Calculated properties

PBEsol run on orthorhombic In6Ga2Te7S (Amm2, orthorhombic) finished: V/N = 29.3 Å³/atom
r2SCAN run on tetragonal LaIrGe3 (I4mm, tetragonal) finished: V/N = 20.0 Å³/atom
PET-OMat-S (machine-learned potential) run on monoclinic Ti2SiGe (C2/m, monoclinic) finished: V/N = 15.5 Å³/atom
PET-MAD-S 1.6 (machine-learned potential) run on tetragonal Ga2S2Te (I4_1md, tetragonal) finished: V/N = 25.9 Å³/atom